Computed values

A nearest-neighbor Ti_Al–Ga_Al pair in wurtzite AlN in P6_3mc (charge 0, spin 1/2, about C1 symmetry, nucleus: Al with 4 N at 1.88 to 1.90 Å, 3.0 Å from the atom with the most spin) was studied in HSE06 (remark: the isotropic part lacks core polarization), where its isotropic component of the aluminum-27 hyperfine interaction equals 9.48 MHz and its ²⁷Al anisotropic hyperfine constant b (A∥ = a + 2b) equals 0.65 MHz.
Within DD-PBE0 on HSE06 geometries, N on O's site next to interstitial H in θ-Al2O3 in C2/m (charge +1, spin 1/2, on the O site with 3 Al at a mean 1.79 Å, about C1 symmetry, nucleus: Al with 3 O at 1.75 to 1.79 Å and 1 N at 1.83 Å, 1.83 Å from the atom with the most spin) (remark: this charge is never the stable one; the isotropic part lacks core polarization) is found to have an isotropic component of the aluminum-27 hyperfine interaction of -34.7 MHz and a ²⁷Al anisotropic hyperfine constant b (A∥ = a + 2b) of -0.78 MHz.